Task: estimate the r²SCAN ΔSCF on r²SCAN+rVV10 geometries result for a surface Zr atom (bonded to 6 O, and to F of the adsorbate; 1.6 Å below the adsorbate-free surface's top heavy atom; one of 3 alike) beside the adsorbed product of the step WF5* → WF4* + F* (earlier: WF6 dissociates at its bond to F) on ZrO$_2$($\bar{1}$11) (monoclinic, clean surface) (coverage 0.75 per nm²) (remark: its lab check passed, but had no case like this; its calibration, in a metal, may not carry over; the product may have lower forms; less sure for a transition metal in a compound).
Answer: binding energy E$_b$ of the zirconium 3d5/2 level with respect to the vacuum level of the surface without adsorbates (calibrated to one measured line) 187.04 eV